Computed values

- PbAl2S3 (P-3m1): DFT (r2SCAN) shear modulus 14 GPa, Young's modulus of elasticity 35 GPa
- Y3Ni2RhSb3 (Imm2): DFT (r2SCAN) shear modulus 51 GPa, Young's modulus of elasticity 132 GPa
- ScIn7O12 (R-3): DFT (r2SCAN) shear modulus 71 GPa, Young's modulus of elasticity 187 GPa
- La23GdCu7AuO48 (P1): r2SCAN+U shear modulus 51 GPa
- HfTi3Ru4 (Im-3m): DFT (r2SCAN) shear modulus 115 GPa, Young's modulus of elasticity 294 GPa
- Rb2NiAs2 (Cmcm): DFT (r2SCAN) shear modulus 12 GPa, Young's modulus of elasticity 30 GPa
- K7CuTa8O24 (P4mm): DFT (r2SCAN) shear modulus 105 GPa, Young's modulus of elasticity 265 GPa
- KCuHfSe3 (Cmcm): DFT (r2SCAN) shear modulus 24 GPa, Young's modulus of elasticity 59 GPa
- Sc5SbTe5 (C2/m): r2SCAN+rVV10 shear modulus 38 GPa, Young's modulus of elasticity 94 GPa
- Sc24Mg8B32F3 (P3m1): DFT (r2SCAN) shear modulus 82 GPa, Young's modulus of elasticity 198 GPa
- LiIrGa2 (Fm-3m): DFT (r2SCAN) shear modulus 42.6 GPa, Young's modulus of elasticity 116 GPa
- TaFeAl (Cmcm): DFT (r2SCAN) shear modulus 122 GPa, Young's modulus of elasticity 296 GPa
- SnIrCl5 (P21): DFT (r2SCAN) shear modulus 5 GPa, Young's modulus of elasticity 12 GPa
- FeAl31O48 (P1): DFT (r2SCAN) shear modulus 160 GPa, Young's modulus of elasticity 397 GPa
- Ca3CeAgV3O13 (P-1): r2SCAN+U shear modulus 36 GPa, Young's modulus of elasticity 94 GPa
- TaW6Ir (P4/nmm): DFT (r2SCAN) shear modulus 118 GPa, Young's modulus of elasticity 313 GPa
- Li12Ge2S5 (R-3m): DFT (r2SCAN) shear modulus 33 GPa, Young's modulus of elasticity 80 GPa
- Ac4Be3O9 (R3): DFT (r2SCAN) shear modulus 53 GPa, Young's modulus of elasticity 139 GPa
- Hf6Pd16Ga7 (Fm-3m): DFT (r2SCAN) shear modulus 58 GPa, Young's modulus of elasticity 156 GPa
- IrBiSb (P21/c): r2SCAN+rVV10 shear modulus 71 GPa, Young's modulus of elasticity 177 GPa
- Ti4GeSi7 (I212121): DFT (r2SCAN) shear modulus 118 GPa, Young's modulus of elasticity 279 GPa
- Ti3GeSi2 (Pnma): DFT (r2SCAN) shear modulus 97 GPa, Young's modulus of elasticity 238 GPa
- Li2MgSiSe4 (I-4): DFT (r2SCAN) shear modulus 16 GPa, Young's modulus of elasticity 42 GPa
- CaCu3Al4O12 (Im-3): DFT (r2SCAN) shear modulus 126 GPa, Young's modulus of elasticity 318 GPa
- K2TiO3 (Cmcm): DFT (r2SCAN) shear modulus 28 GPa, Young's modulus of elasticity 73 GPa
- Mg2TiSn2Se8 (P212121): DFT (r2SCAN) shear modulus 20 GPa, Young's modulus of elasticity 53 GPa
- SiC (Pbam): r2SCAN+rVV10 shear modulus 190 GPa, Young's modulus of elasticity 445 GPa [measured: SiC (phase not stated): Young's modulus 400 GPa (fibre); SiC (α (mainly 6H), P63mc): shear modulus 195 GPa (ceramic, hot-pressed, Al-based sintering aid, ultrasonic wave speeds)]
- BaSrRhTaO6 (F-43m): DFT (r2SCAN) shear modulus 101 GPa, Young's modulus of elasticity 256 GPa
- ZrPt5Al (P4/mmm): DFT-PBEsol shear modulus 97 GPa, Young's modulus of elasticity 252 GPa
- Tb4Ga13 (P2/m): DFT (r2SCAN) shear modulus 49 GPa, Young's modulus of elasticity 121 GPa
- BaVO3 (P1): r2SCAN+U shear modulus 71 GPa, Young's modulus of elasticity 178 GPa
- FeCo2Si6 (P-3m1): DFT (r2SCAN) shear modulus 66 GPa, Young's modulus of elasticity 176 GPa